First-principles data

Sn4As3 in R-3m, neutral Sn vacancy (3-fold site), 28-atom cell by DFT-PBE -> density of states within about 0.4 eV of the Fermi level 0.394 states/eV per atom
VNbCN in R3m, B substituting for C, 1 in 7 by DFT (r2SCAN) -> density of states within about 0.4 eV of the Fermi level 0.444 states/eV per atom
rhombohedral Co9 Ta2 W1 in R3m, no. 160 by DFT-PBEsol -> density of states within about 0.4 eV of the Fermi level 0.973 states/eV per atom
Cu3SbSe4 in I-42m, neutral Cu-on-Sb antisite, 32-atom cell by DFT (LDA) -> density of states within about 0.4 eV of the Fermi level 0.506 states/eV per atom
orthorhombic C1 N2 Nb1 Ti2 in Imm2, no. 44, substitutional phosphorus impurity at the nitrogen site (P(N)) (site 2 of 2), 25% P by r²SCAN+rVV10 -> density of states within about 0.4 eV of the Fermi level 0.335 states/eV per atom
RuCoNi2Si8 in Cmmm by DFT (r2SCAN) -> density of states within about 0.4 eV of the Fermi level 0.249 states/eV per atom
SnSi4C3Ge2 in R3m, As substituting for Ge (site 1 of 2), 1 in 8 by DFT (r2SCAN) -> density of states within about 0.4 eV of the Fermi level 0.129 states/eV per atom
tetragonal C2 Ca1 Hf1 Ni2 in P-4m2, no. 115, neutral hafnium monovacancy (V(Hf)), 24-atom cell by DFT (LDA) -> density of states within about 0.4 eV of the Fermi level 0.452 states/eV per atom
pyrite-type PtSb2 in Pa-3 by DFT-PBE -> density of states within about 0.4 eV of the Fermi level 0.177 states/eV per atom
trigonal Al6 O1 Zr10 in P-31m, no. 162, neutral aluminum on the zirconium site (Al(Zr)) (site 3 of 3), 34-atom cell by DFT-PBE -> density of states within about 0.4 eV of the Fermi level 0.818 states/eV per atom
C15 TiCo2 in Fd-3m, no. 227 by TPSS -> density of states within about 0.4 eV of the Fermi level 1.400 states/eV per atom
ZrSi2 in Cmcm by DFT-PBEsol -> density of states within about 0.4 eV of the Fermi level 0.246 states/eV per atom
monoclinic In2 Mg1 Sb1 in Cm, no. 8 by LAK -> density of states within about 0.4 eV of the Fermi level 0.277 states/eV per atom
monoclinic Hf2 Mo1 Si8 Ti1 in P2, no. 3 by AM05 -> density of states within about 0.4 eV of the Fermi level 0.310 states/eV per atom
L12 AgAu3 in Pm-3m, no. 221 by PW91 -> density of states within about 0.4 eV of the Fermi level 0.284 states/eV per atom
monoclinic C1 Mo1 N1 Ti3 in C2, no. 5 by PBE+rVV10L -> density of states within about 0.4 eV of the Fermi level 0.548 states/eV per atom
A15 triniobium aluminide, substitutional molybdenum impurity at the niobium site (Mo(Nb)), 1 in 24 by LAK -> density of states within about 0.4 eV of the Fermi level 1.135 states/eV per atom
monoclinic Pd1 Pt1 Se4 in P2/m, no. 10 by PBE+D3(BJ) -> density of states within about 0.4 eV of the Fermi level 0.351 states/eV per atom
C15 HfCo2 in Fd-3m, neutral Hf vacancy, 24-atom cell by DFT-PBE -> density of states within about 0.4 eV of the Fermi level 1.277 states/eV per atom, spin polarisation near the Fermi level -33.43 %, net spin moment of the cell 11.5 μB, largest spin moment on one atom 1.085 μB
orthorhombic C5 Hf3 Ta2 in Immm, no. 71 by DFT (r2SCAN) -> density of states within about 0.4 eV of the Fermi level 0.226 states/eV per atom
cubic Al12 Mo1 in Im-3, no. 204 by DFT (LDA) -> density of states within about 0.4 eV of the Fermi level 0.329 states/eV per atom
tetragonal Ni1 Si2 Ti1 in P4/mmm, no. 123, substitutional zirconium impurity at the titanium site (Zr(Ti)), 12.5% Zr by DFT-PBE -> density of states within about 0.4 eV of the Fermi level 0.501 states/eV per atom
tetragonal Cu3 Se2 in P-42_1m, no. 113, substitutional chlorine impurity at the selenium site (Cl(Se)), 25% Cl by MS2 -> density of states within about 0.4 eV of the Fermi level 0.471 states/eV per atom
beta-tin by DFT-PBE -> density of states within about 0.4 eV of the Fermi level 0.475 states/eV per atom
ZrTiSi2 in Pmc21 by DFT-PBEsol -> density of states within about 0.4 eV of the Fermi level 0.370 states/eV per atom
Ti8C2SeS in C222 by DFT (LDA) -> density of states within about 0.4 eV of the Fermi level 0.743 states/eV per atom, energy of mixing from Ti4CS and Ti4CSe in the I-4m2 structure -2.031 meV/atom
orthorhombic N2 Ta1 W1 in Pmm2, no. 25, under +1% of biaxial strain in the (010) plane ({11-20} on the underlying hexagonal axes) by DFT-PBEsol -> density of states within about 0.4 eV of the Fermi level 0.405 states/eV per atom
orthorhombic Ag1 Au1 Hg2 in Pmm2, no. 25, substitutional palladium impurity at the gold site (Pd(Au)), under -1.5% of biaxial strain in the (001) plane (on the ordered crystal's own axes), 25% Pd by DFT-PBEsol -> density of states within about 0.4 eV of the Fermi level 0.317 states/eV per atom
Nb2 S4 Se1 Te3 W2, sheet by DFT-PBE (remark: doubtful) -> density of states within about 0.4 eV of the Fermi level 0.511 states/eV per atom
NiSe in R3m, neutral Se-on-Ni antisite, 30-atom cell by DFT (LDA) -> density of states within about 0.4 eV of the Fermi level 0.593 states/eV per atom
cubic Au1 Mn1 in Pm-3m, no. 221, neutral gold monovacancy (V(Au)), 32-atom cell by DFT-PBEsol -> density of states within about 0.4 eV of the Fermi level 0.604 states/eV per atom, net spin moment of the cell 0.000 μB, largest spin moment on one atom 3.839 μB
trigonal C1 N1 Ti2 in P-3m1, no. 164, substitutional hafnium impurity at the titanium site (Hf(Ti)), 5.56% Hf by DFT-PBE -> density of states within about 0.4 eV of the Fermi level 0.404 states/eV per atom